[HSE06 on r2SCAN geometries] amorphous gallium-zinc oxide (2:1 Ga:Zn), O atom (of a hydroxyl; neighbours Ga at 1.89 Å (which has 4 O), Zn at 2.09 Å (4 O), Zn at 2.45 Å (5 O); H at 0.990 Å; 0.99 Å from the defect) at interstitial H (charge -1; as a hydroxyl; nearest metals Ga at 2.2 Å, Ga at 2.2 Å, Zn at 2.4 Å, Ga at 2.9 Å and Ga at 3.1 Å) (remark: such values missed their lab check; a learned potential made the glass; metals trap two of the electrons; the sign means little, as η is near 1): oxygen-17 quadrupolar coupling C_Q = 4.16 MHz, quadrupolar asymmetry = 0.94